Calculated properties

compound; symmetry; system; method; remark; result
silicon (001)-2x1 passivated with hydrogen except at the sites involved; -; "reaction GeCl3* + H* → GeCl2* + HCl(g) (elimination from an adsorbed fragment; the group's Cl leaves with the other site's H) at the two atoms of one dimer (Si-GeCl3 and Si-H), 2.36 nm² surface cell"; r2SCAN+rVV10; its k-points omit Γ, so the gap may be too wide; "position of the slab's highest filled level on the vacuum scale prior to the reaction step -5.70 eV; E_LUMO − E_vac of the slab before reaction -3.75 eV"
amorphous In-Zn oxide (In:Zn = 5:1); -; "In atom (with a share of the trapped electrons; neighbours O at 2.05, 2.06 and 2.43 Å; nearest metal In at 2.91 Å; 2.26 Å from the defect) at an O vacancy (charge 0; the missing O was bonded to 3 In; nearest metals In at 2.3 Å, In at 2.3 Å, In at 2.4 Å, In at 2.8 Å and In at 3.2 Å)"; r²SCAN; "not checked against measurements; a learned potential made the glass; with the core hole its sign may differ"; "initial-state In 1s core-level binding energy shift relative to the In average in the defect-free film 0.62 eV; In 1s binding energy shift without final-state effects, relative to the same atom in the absence of the defect 0.02 eV"
amorphous phase of Si4O5N2; -; reaction Si-O + HCl → Si-Cl + H-O of one molecule with one Si-O bond, one typical bond, r = 1.64 Å, θ(Si–O–Si) = 117°, nearest neighbors of attacked Si: 3 O and 1 N, of leaving O: 2 Si; rev-vdW-DF2 on r2SCAN+rVV10 geometries; "not checked against measurements; a learned potential made the glass"; energy of the pre-reaction complex relative to the gas-phase molecule and the bare glass 0.99 eV
wurtzite AlN; P63mc; Zn on Al's site next to interstitial H, charge +1, spin 1/2, about Cs symmetry, nucleus: Al with 4 N at 1.86 to 1.94 Å, 1.94 Å from the atom with the most spin; PBEsol on HSE06 geometries; -; "²⁷Al quadrupolar coupling constant 6.31 MHz; atomic spin population (Voronoi partitioning) 0.002 electrons"
alpha-cristobalite SiO2 (101) surface carrying 4.9 × 10¹⁴ single silanols/cm²; -; "band of the Hf-O stretch of OH bonded to Hf (the highest in wavenumber of 3 such; one mode per cell) at the reacting site after the step O-HfCl(OH)2* + H2O → O-Hf(OH)3* + HCl (earlier: HfCl4 binds at O-H and loses Cl as HCl, then H2O replaces the grafted group's Cl with OH, releasing HCl (twice)), 1.6 nm² supercell"; GGA-PBEsol; "not checked against measurements; the product may have lower forms; less sure, as it couples to atoms that were held; rough, from few k-points"; infrared band strength per cell, summed over the two in-plane axes 41 km/mol
an O vacancy with 2 La in place of Hf and Zr beside it near the interface of orthorhombic Hf0.5Zr0.5O2(100) on amorphous Al2O3; -; 0.0 Å into the amorphous Al2O3 from interface 1; r²SCAN; "one site in one model; the same calculation in HSE06 missed its lab check"; "(0/-1) charge transition level above the VBM of orthorhombic Hf0.5Zr0.5O2 4.05 eV; (-1/-2) charge transition level above the VBM of orthorhombic Hf0.5Zr0.5O2 4.31 eV"
OH-terminated m-HfO2(-111) (terminal OH: 2.3 nm⁻², bridging OH: 2.3 nm⁻²); -; "surface O atom (bonded to 3 Hf, and to Ge of the adsorbate; 1.3 Å below the adsorbate-free surface's top heavy atom) beside reacted GeCl4 (split into Cl3Ge (on Hf and O) and Cl (on Hf)), adsorbed at a surface density of 0.76 × 10¹⁴ per cm²"; r2SCAN ΔSCF on r2SCAN+rVV10 geometries; "its lab check passed, but had no case like this; other products may be lower"; "O 1s BE (vs. E_vac of the adsorbate-free surface, one-point calibration to experiment) 535.11 eV; O 1s BE shift from the substrate signal -0.09 eV; initial-state contribution to the substrate-referenced oxygen 1s binding-energy shift -0.02 eV; O 1s core-level shift from the substrate line (final-state part only) -0.07 eV"
4H-SiC; P63mc; ruthenium incorporated on the silicon sublattice, 4H polytype, charge -1, spin 1/2, on the hexagonal site of Si, about Cs symmetry, nucleus: Si with 4 C at 1.86 to 1.90 Å, 3.09 Å from the atom with the most spin; PBEsol on HSE06 geometries; the isotropic part lacks core polarization; "²⁹Si isotropic hf coupling (Axx + Ayy + Azz)/3 -21.9 MHz; axial spin-dipolar term b of the ²⁹Si A-tensor (A∥ = a_iso + 2b) -1.11 MHz"
α-Al2O3(0001) bearing 15.3 bridging OH per nm² (hydroxylated); -; reaction O-H* + Y(MeCp)3 → O-Y(MeCp)2* + MeCpH (first ligand exchange), 1.37 nm² surface cell; HSE06-D3(BJ)//r2SCAN+rVV10; "not checked against measurements; a ligand has slipped in that state"; initial-state adsorption energy ΔE_ads (negative if energetically favourable) -1.29 eV
tungsten at the Σ27 (115)[1-10] symmetric tilt grain boundary in fcc Cu; -; occupying Cu lattice sites, 1.0 solutes per nm²; PBEsol + Landauer transport; "the same calculation in r2SCAN missed its lab check on pure metals' clean boundaries; may depend on the cell's size; may not be converged; the boundary changed form in its last relaxation"; "increase in resistance-area product over the clean boundary 0.302 fΩ m²; specific resistance 0.423 fΩ m²; mean electron reflection probability 32.4 %; areal Landauer conductance 0.7655 ×10¹⁵ S/m²"
aqueous cleavage of the Si-N bond of Si(OPO(OH)2)(OH)2-NHSiH3 (a cluster model of nitride in phosphoric acid) by HF with H3PO4; -; with 3 extra water molecules treated explicitly, 1 mol L⁻¹ preassembled etchant, via an associative pathway; r2SCAN-D4/SMD//B3LYP-D4; "this method missed its lab check; ωB97M-V's Si-N barriers are far below those from measured etch rates"; "Gibbs free energy of activation ΔG‡ at 25 °C for the greatest climb from the reactants or any previously reached minimum (whether or not on the path) 58.0 kJ mol⁻¹; decadic logarithm of the Eyring–Polanyi rate per bond in s⁻¹ at 25 °C with the pre-formed etchant complex at 1 mol dm⁻³ 2.6"
polar orthorhombic (Pca21) ZrO2 with S on 3.12% of the anion sites; -; stress-free, Zr32O62S2 cell, uniform polarization reversal through the tetragonal structure; HSE06 on r2SCAN+rVV10 geometries; the tetragonal structure is distorted; computed band gap (at the transition state) 3.5 eV